DFT results

r2SCAN+D3(BJ) run on Ca3ZnAl3Ga2 [P-62m], on the lattice of Ca3ZnAl3Sn2 finished: DOS within ~0.2 eV of EF = 0.445 states/eV per atom
r2SCAN meta-GGA run on hexagonal Cu3Pt2Sr [P6/mmm, hexagonal] finished: DOS within ~0.2 eV of EF = 0.350 states/eV per atom, direction-averaged Drude plasma frequency = 5.199 eV, in-plane Drude plasma frequency = 4.802 eV, Drude plasma energy ħω_p along the c axis = 5.913 eV, orientation-averaged ρλ product = 14.04 10⁻¹⁶ Ω m², product of resistivity and electron mean free path in the ab plane = 15.67 10⁻¹⁶ Ω m²
HISS+SOC run on trigonal Cu4SSeTe2 [P3m1, trigonal], +1% biaxial strain in the (10-10) plane finished: DOS within ~0.2 eV of EF = 0.562 states/eV per atom
TM run on tetragonal ordered W1.5Mo0.5Ru [P4/mmm, tetragonal], on the lattice of Nb3MoRu2 finished: DOS within ~0.2 eV of EF = 1.472 states/eV per atom
r2SCAN meta-GGA run on VPd2 [Cmcm], on the lattice of VCu2 finished: DOS within ~0.2 eV of EF = 0.868 states/eV per atom
r2SCAN meta-GGA run on Pt3Ag2 [P-3m1] finished: DOS within ~0.2 eV of EF = 0.736 states/eV per atom
r2SCAN-L run on tetragonal CoTaGe [P4/nmm, tetragonal], +1.5% uniaxial strain along [001] finished: DOS within ~0.2 eV of EF = 0.426 states/eV per atom
HISS run on V2Mo [Fmmm] finished: DOS within ~0.2 eV of EF = 0.811 states/eV per atom, avg. Fermi velocity vF = 5.402 10⁵ m/s
DFT (PBEsol) run on CdPd5As [P4/mmm] finished: DOS within ~0.2 eV of EF = 0.368 states/eV per atom
BEEF-vdW run on rhombohedral PtSrGe2 [R-3m, rhombohedral] finished: DOS within ~0.2 eV of EF = 0.299 states/eV per atom, avg. Fermi velocity vF = 7.051 10⁵ m/s
optB88-vdW run on V2MoSi [Ama2] (remark: doubtful: the average over energy may be far from the value at the Fermi level itself, and can even change the other way) finished: DOS within ~0.2 eV of EF = 0.804 states/eV per atom
DFT (PBEsol) run on tetragonal Ni2BaP2 [I4/mmm, tetragonal], +1.2% biaxial strain in the (001) plane finished: DOS within ~0.2 eV of EF = 0.717 states/eV per atom, E(ε) − E(0) = 1.200 meV per atom, direction-averaged in-plane stress σip (positive for tension) = 1.168 GPa
DFT (PBEsol) run on tetragonal Al4Pd3Ir [P4/mmm, tetragonal] finished: DOS within ~0.2 eV of EF = 0.280 states/eV per atom
AM05 run on η-Sn4Au [Ccce, orthorhombic], +1.6% biaxial strain in the (001) plane finished: DOS within ~0.2 eV of EF = 0.460 states/eV per atom, E(ε) − E(0) = 3.753 meV per atom, direction-averaged in-plane stress σip (positive for tension) = 1.360 GPa
HSE06 hybrid DFT run on δ-WN [P-6m2], +0.75% shear strain between [0001] and [1-100] finished: DOS within ~0.2 eV of EF = 0.425 states/eV per atom, avg. Fermi velocity vF = 8.472 10⁵ m/s, E(ε) − E(0) = 0.196 meV per atom, shear stress τ = 0.948 GPa
DFT-LDA run on orthorhombic ordered Hf0.5Ti0.5Ge2 [Amm2, orthorhombic], +2.4% biaxial strain in the (001) plane finished: DOS within ~0.2 eV of EF = 0.352 states/eV per atom, E(ε) − E(0) = 14.47 meV per atom, direction-averaged in-plane stress σip (positive for tension) = 5.735 GPa